Simulation summary

InGaZnO4 in the amorphous state, Ga atom (bonded to 4 O at 1.82 to 1.87 Å) (the higher in coupling of 2 such), defect-free, quenched sample 7
functional: LAK on r2SCAN geometries
remark: such values missed their lab check; a learned potential made the glass; the sign means little, as η is near 1
⁷¹Ga quadrupole coupling constant (C_Q): 15.2 MHz

gaseous Si2H5, name: disilanyl radical
functional: binary-encounter-Bethe (BEB) theory on Hartree-Fock orbitals with an ωB97M-V threshold
remark: not checked against measurements
peak electron-impact total ionization cross section (TICS): 8.91 Å²
electron energy E_max at peak ionization cross section: 57 eV

gas-phase reaction Zn(C2H5)(dmap) → Zn(C2H5)(CH3) + CH3N(CH3)CH2CHO, dmap: 1-dimethylamino-2-propoxide
functional: PBE0-D3(BJ)
remark: not checked against measurements
molar enthalpy of reaction at 298 K: 157.8 kJ mol⁻¹
ΔS_rxn (298 K, 1 bar): 216 J/(mol K)

gas-phase dissociation SiH2(OiPr)⁺ → SiH(OiPr)⁺ + H
functional: ωB97M-V//ωB97X-D3(BJ)
remark: not checked against measurements
ΔE of dissociation at 0 K: 3.70 eV

gas-phase reaction CHI3 → CHI2 + I
functional: a collision-limit estimate on CCSD(T)//PBE0-D3(BJ)
remark: not checked against measurements
log10 of the upper limit to the high-pressure-limit rate constant (s⁻¹) at 200 °C: -3.5
log10 of the upper limit to the high-pressure-limit rate constant (s⁻¹) at 300 °C: 0.1
log10 of the upper limit to the high-pressure-limit rate constant (s⁻¹) at 400 °C: 2.7

amorphous SiO2 film surface with an areal OH density of 4.1/nm², TiI4 adsorbed, 1.45 nm² cell, gas at 10 Pa
functional: transition-state theory on r2SCAN+rVV10
remark: not checked against measurements; one patch of a glass that a learned potential made; the slab has a lower form
log10(θ) at adsorption-desorption equilibrium for the intact molecule, 250 °C, reactions ignored: -7.6

amorphous Si3N4 with 4.3×10¹⁴ cm⁻² NH2 and 4.3×10¹⁴ cm⁻² NH, reaction aniline → NHPh* + H* (by N-H scission, opening one of the surface's Si-N bonds), 1.16 nm² cell, gas at 10 Pa
functional: transition-state theory on HSE06-D3(BJ)//r2SCAN+rVV10
remark: r2SCAN+rVV10 missed its lab check on sticking probabilities; its edge-sharing tetrahedra may be unusually reactive; one patch of a glass that a learned potential made; the slab has a lower form
lg(k_rev/s⁻¹), T = 250 °C: 0.0

aqueous cleavage of the Sn-O bond of Sn(OH)3-OGa(OH)2(H2O) (a cluster model of an oxide of In, Ga, Zn or Sn, such as IGZO or ITO) by HF with H3O⁺, 3 further explicit waters, etchant at 1 mol/L, its parts already together, a path on which the metal first binds the new group
functional: PBE0-D3(BJ)/SMD//B3LYP-D4
remark: this method missed its lab check; in ωB97M-V/SMD it lies below a neighboring minimum, so is no barrier from that side; includes the metal's uptake of water; the metal may hold too few waters; forms with a further bridge, which can be much lower, were left out
relative Gibbs energy of TS2 (2 H transfers, 25 °C, separated reactants = 0): -64.1 kJ mol⁻¹